{"compound": "gaseous CrCp(CO)2(NO)", "system": "name: dicarbonyl(cyclopentadienyl)(nitrosyl)chromium", "method": "ωB97X-D3(BJ)", "shortest Cr–C bond length (central atom to ligand) [Å]": 1.865, "maximum Cr–C distance (central atom to ligand) [Å]": 2.198, "interatomic distance d(Cr-N) [Å]": 1.656, "C–Cr–C valence angle [°]": 92, "lowest value of ∠C–Cr–Cp [°]": 120, "widest angle at chromium between carbon and a cyclopentadienyl ring centroid [°]": 121}